Simulation summary

[GGA-PBEsol] Ga3Pt4Sr2Sb (space group P-4m2), Sb_Ga (q = 0) center (5-fold site), relative to the pure elements, supercell of 30 atoms: defect formation enthalpy ΔH_f = 0.2 eV
[r2SCAN meta-GGA] Mo2CoAl9 (space group P1): a = 4.842 Å, lattice parameter b = 4.842 Å, unit-cell edge length c = 9.079 Å
[HSE06 hybrid DFT] La2NSeF (space group C2/m), (010) face, t_film = 8.1 Å: E_vac − E_CBM = 1.8 eV
[HSE06 hybrid DFT] In2PdMg5 (space group I4/mmm) (remark: doubtful: it includes the strain energy of another functional's geometry): formation energy = -0.2 eV per atom
[r2SCAN meta-GGA] RuLa3Te (space group C2/m): DOS within ~0.2 eV of E_F = 0.604 states/eV per atom
[GGA-PBEsol] Al4Ru5Nb (space group P4/mmm) (remark: without LO-TO splitting): highest phonon wavenumber at q = 0 (without LO–TO splitting) = 356 cm-1
[HSE06 hybrid DFT] ZnRh3Hf4 (space group I4/mmm): DOS within ~0.2 eV of E_F = 0.405 states/eV per atom
[GGA-PBEsol] Rh2W (space group I4_1/amd): DOS within ~0.4 eV of E_F = 0.781 states/eV per atom, Voigt–Reuss–Hill shear modulus = 170.5 GPa, E_VRH = 433.4 GPa, C11 = 483.6 GPa, C12 = 226.1 GPa, C13 = 233.6 GPa
[PET-OMat-S (machine-learned potential)] AuPt3Sb8 (space group R-3), (0001) face, t_film = 11.3 Å: surface energy per unit area = 1.0 J/m^2
[r2SCAN meta-GGA] Ti6CoRu7Al2 (space group C2): mean atomic volume = 14 Å^3/atom
[PBEsol0] ferroelectric NbLiO3, Ag_Li center, substituted fraction x = 1/8: computed largest energy gap near the Fermi level = 4.609 eV, computed HOMO-LUMO gap = 4.609 eV [experimental value: undoped NbLiO3 (R3c): optical gap 3.8 eV (single crystal, approximate, absorption edge at 330 nm)]
[GGA-PBEsol] Zr2Si (space group I4/mcm): DOS within ~0.4 eV of E_F = 0.587 states/eV per atom
[r2SCAN meta-GGA] ordered In0.4Ga0.2Al0.4Sb (space group I-4m2), (100) face, t_film = 6.7 Å: surface energy per unit area = 0.6 J/m^2
[GGA-PBEsol] Ag3Te (space group Pm-3m) (remark: doubtful): DOS within ~0.4 eV of E_F = 0.216 states/eV per atom
[r2SCAN+rVV10] Ba2SrSn2Sb4 (space group C2/m), (010) surface, 10.7 Å film (remark: doubtful: the gap is so narrow that the bands may be crossed or inverted): computed minimum vertical band gap = 0.165 eV
[rev-vdW-DF2] 6R-TaS2, Ce_Ta center (site 2 of 2), substituted fraction x = 1/8: DOS within ~0.4 eV of E_F = 0.576 states/eV per atom
[r2SCAN meta-GGA] Ta4WRu, (110) film, about 9 Å thick, with Co for the outermost Ru: WF = 4.5 eV
[r2SCAN+D3(BJ)-ATM] In3S4 (space group I4_1/amd), Cd_In center (6-fold site), substituted fraction x = 1/12: DOS within ~0.4 eV of E_F = 0.271 states/eV per atom
[r2SCAN meta-GGA] CuTi6TeSe (space group P-6): mean atomic volume = 17 Å^3/atom
[PBEsol+DMFT] K2VBr6 (space group Fm-3m), (111) surface, 5.9 Å film: computed electronic band gap = 0.0 eV
[GGA-PBEsol] ZrNi2Sn (space group Fm-3m), (110) surface, 6.6 Å film: computed electronic band gap = 0.0 eV [experimental value: bulk ZrNi2Sn (Heusler, Fm-3m): band gap 0 eV (a metal, no gap)]
[HSE06 hybrid DFT] TlKCl4 (space group I4_1/a), (001) face, t_film = 11.3 Å: computed minimum vertical band gap = 4.056 eV
[r2SCAN meta-GGA] Bi2Pd9Hf (space group P4/mmm), Vac_Pd (q = 0) center (site 4 of 4), supercell size: 24 atoms: average displacement of first-nearest-neighbor atoms away from the defect site = -0.027 Å, max. displacement of host atoms = 0.115 Å
[GGA-PBEsol] ordered LiMg1.5Cd0.5ScTe4 (space group C2): mean Cd–neighbor distance (4 nearest neighbors) = 2.822 Å, mean Mg–neighbor distance (4 nearest neighbors) = 2.793 Å
[r2SCAN meta-GGA] macedonite (TiPbO3), Cd_Ti center, substituted fraction x = 1/8: substitution energy = 9.2 eV
[HSE12] ordered InSe0.75S0.25 (space group Pm), two-dimensional (2D) nanosheet, N = 2 layers (remark: doubtful): ionization potential = 6.3 eV
[HSE06 hybrid DFT] Ga2MoNb2 (space group P4/mbm), (101) face, t_film = 9.3 Å: DOS within ~0.2 eV of E_F = 0.468 states/eV per atom
[HSE06 hybrid DFT] NaI3O8 (space group P-4): a = 8.243 Å, unit-cell edge length c = 5.849 Å
[r2SCAN+SOC] BaPd2Al5 (space group Immm), neutral H interstitial, 32-atom cell, from the pure elements (remark: doubtful: it includes the strain energy of another functional's geometry): defect formation enthalpy ΔH_f = -0.4 eV
[sX-LDA] Cd4NaP3 (space group R-3m), (11-20) face, t_film = 10.8 Å: E_vac − E_CBM = 4.6 eV
[HLE16] MgSrBaAs2 (space group Cmc2_1), (100) face, t_film = 9.0 Å: E_vac − E_CBM = 2.6 eV
[r2SCAN meta-GGA] MnCoS3 (space group P2_1/m): total magnetic moment per atom = 0.8 μB per atom